First-principles data

4H-silicon carbide, (11-20)-oriented surface / DFT (r2SCAN) / surface energy γ 3.05 J/m^2; vs expt.: SiC (phase not stated): mean surface energy = 2.8 J/m² (ceramic)
ZrEu4N4 [No. 12] / DFT (r2SCAN) / magnetization M 3.11 μB per atom
Ga(OH)2Cl [C2/m] / DFT (r2SCAN) / average volume per atom 11.9 Å^3/atom
MgLi2Cl4 [No. 74], (101)-oriented surface / r²SCAN+rVV10 / valence band maximum below the vacuum level 7.49 eV
VAl2O4 [No. 51] / r²SCAN+U / magnetization M 0.00 μB per atom
Y13N15 [No. 65] / DFT (r2SCAN) / theoretical density 5.27 g/cm³ / energy relative to the most stable decomposition products 62 meV/atom / cohesive energy Ec 6.24 eV per atom
IrRhSb [No. 62] / DFT (r2SCAN) / formation enthalpy -0.11 eV per atom
Zn3MgTeS3 [No. 36] / r²SCAN+rVV10 / formation enthalpy -1.00 eV per atom